DFT results

## CrAu5 (Cmmm), -2.25% biaxial strain in the (001) plane
r2SCAN-L results
net magnetization: 0.0 μB/atom

## MgMnCo2 (P4/mmm), -2.25% biaxial strain in the (001) plane
LDA results
net magnetization: 0.8 μB/atom

## Co5IrNi3 (P31m)
TASK results
net magnetization: 1.4 μB/atom

## Sr2IrRuFe2Ge4 (C222)
HSE06 results
remark: doubtful: the cells may be in different spin or electronic states, so their differences needn't come from the stated change
net magnetization: 0.6 μB/atom

## CaReF6 (R-3), -2% biaxial strain in the (11-20) plane
HSEsol results
net magnetization: 0.4 μB/atom

## NiPSe3 (C2/m), +2.4% biaxial strain in the (001) plane
r²SCAN results
remark: not the ground state
net magnetization: 0.4 μB/atom

## Ag3CoAl4 (P4/mmm)
HSE06 results
net magnetization: 0.1 μB/atom

## nickel carbodiimide (R-3m)
LDA results
net magnetization: 0.0 μB/atom